OH-terminated α-cristobalite SiO2(101) with 4.9 single Si-OH groups per nm², band of the bend of OH bonded to Si (mixed with the Si-O stretch of OH bonded to Si; motion of the slab's own bonds; the higher in wavenumber of 2 such; one mode per cell) at the reacting site after the step O-SiMe3* + [AlMe2(OiPr)]2 → O-Al2Me3(OiPr)2* + SiMe4 (earlier: SiMe3(NMe2) binds at O-H and loses NMe2 as HNMe2), supercell cross-section 1.6 nm² | rev-vdW-DF2 (remark: such values missed their lab check in r2SCAN+rVV10; the product may have lower forms) | vibrational frequency in the harmonic approximation: 950 1/cm